First-principles data

With DFT-PBEsol, we obtain for WRu₄Al₃ in P4/mmm a lowest zone-center optical phonon frequency (negative if imaginary) of 129.2 1/cm, a phonon-limited basal-plane resistivity at 300 K of 9.744 μΩ cm, a phonon contribution to the c-axis resistivity at 300 K of 12.48 μΩ cm, a dimensionless electron–phonon coupling λ_el-ph of 0.176 and an electron mean free path at 300 K of 18.95 nm. Calculations on Ti₂Ni in I4/mmm with DFT-r2SCAN yield a lowest zone-center optical phonon frequency (negative if imaginary) of 176.7 1/cm. Calculations on Nb₃Cu₂ in I4/mmm with DFT-PBEsol yield a lowest zone-center optical phonon frequency (negative if imaginary) of 104.9 1/cm. With DFT-PBEsol, we obtain for Hf₂NbAlC₄ in Pmmm a lowest zone-center optical phonon frequency (negative if imaginary) of 67.59 1/cm, a dimensionless electron–phonon coupling λ_el-ph of 0.334 and an electron mean free path at 300 K of 9.720 nm. Calculations on InHgBi₂As₂ in Pm (on the lattice of CdHgBi2As2) with DFT-PBEsol yield a lowest zone-center optical phonon frequency (negative if imaginary) of 36.17 1/cm. Calculations on AuCu₃Zn₄ in P4/mmm (+1.5% shear strain between [100] and [001]) with DFT-r2SCAN yield a lowest zone-center optical phonon frequency (negative if imaginary) of 77.97 1/cm. Calculations on Ga2AlTe3 in C2/m (-2.4% uniaxial strain along [010]) with PET-OMat-S+D3(BJ) (machine-learned potential) yield a lowest zone-center optical phonon frequency (negative if imaginary) of 37.72 1/cm. With PET-OMAD-S (machine-learned potential), we obtain for CuInTe₂ in I4̄2d (-0.5% biaxial strain in the (110) plane) a lowest zone-center optical phonon frequency (negative if imaginary) of 45.39 1/cm. Calculations on Tl₂SeSO₅ in P1 (on the lattice of Cs2SeSO5) with MACE-MPA-0 (machine-learned potential) yield a lowest zone-center optical phonon frequency (negative if imaginary) of 19.54 1/cm. Calculations on TaNiCo₄ in F4̄3m with DFT-r2SCAN yield a lowest zone-center optical phonon frequency (negative if imaginary) of 94.18 1/cm. Calculations on BaSWO₆ in P3 with DFT-r2SCAN yield a lowest zone-center optical phonon frequency (negative if imaginary) of 42.31 1/cm, a mean clamped-ion dielectric constant of 3.228, a n_∞ (orientational average) of 1.797 and a birefringence (n_e − n_o) of -0.240. Calculations on Si3CSn2 in Imm2 (-0.75% biaxial strain in the (100) plane) with DFT-PBEsol yield a lowest zone-center optical phonon frequency (negative if imaginary) of 53.82 1/cm. With DFT-PBEsol, we obtain for YPb₂ in Cmcm (+1.5% biaxial strain in the (100) plane) a lowest zone-center optical phonon frequency (negative if imaginary) of 32.38 1/cm. With CHGNet 0.3.0 (machine-learned potential), we obtain for B20 PtAl in P213 (-1.6% biaxial strain in the (111) plane) a lowest zone-center optical phonon frequency (negative if imaginary) of 52.30 1/cm. With DFT-r2SCAN, we obtain for InZrCu₄ in F4̄3m a lowest zone-center optical phonon frequency (negative if imaginary) of 104.9 1/cm. With DFT-r2SCAN, we obtain for CaBi₂ZrO₆ in R3 (at 6 GPa) a lowest zone-center optical phonon frequency (negative if imaginary) of 83.46 1/cm, a mean clamped-ion dielectric constant of 5.358, a n_∞ (orientational average) of 2.315 and a birefringence (n_e − n_o) of -0.079. Calculations on CoB in Pnma with HISS yield a lowest zone-center optical phonon frequency (negative if imaginary) of 198.8 1/cm. With HISS, we obtain for linzhiite (FeSi₂) (-0.8% biaxial strain in the (001) plane) a lowest zone-center optical phonon frequency (negative if imaginary) of 245.7 1/cm. With DFT-HSE06, we obtain for SrAg₂Sn₃ in P6/mmm a lowest zone-center optical phonon frequency (negative if imaginary) of 29.74 1/cm. With r²SCAN+D3(BJ)-ATM, we obtain for CaIrO3-type MgGeO₃ (+2.25% uniaxial strain along [010]) a lowest zone-center optical phonon frequency (negative if imaginary) of 123.4 1/cm, a mean clamped-ion dielectric constant of 3.647 and a n_∞ (orientational average) of 1.910. Experimentally, unstrained MgGeO3 (phase not stated) has a refractive index of 1.755 (at 589 nm, middle principal value). With PET-MAD-S 1.6 (machine-learned potential), we obtain for TiSnGe₂O₈ in Imm2 a lowest zone-center optical phonon frequency (negative if imaginary) of 110.7 1/cm, a mean κ_lat (T = 300 K) of 12.69 W m⁻¹ K⁻¹ and a directionally averaged lattice thermal conductivity at 300 K without isotope scattering of 12.95 W m⁻¹ K⁻¹. Calculations on Pd₆Ge₂Si in P6̄2m with MACE-MPA-0 (machine-learned potential) yield a lowest zone-center optical phonon frequency (negative if imaginary) of 61.03 1/cm. With DFT-r2SCAN, we obtain for Ta3Sn in Cmcm a lowest zone-center optical phonon frequency (negative if imaginary) of -106.6 1/cm. Calculations on MgGa2SeSTe2 in P1 with MACE-MPA-0 (machine-learned potential) yield a lowest zone-center optical phonon frequency (negative if imaginary) of 61.24 1/cm.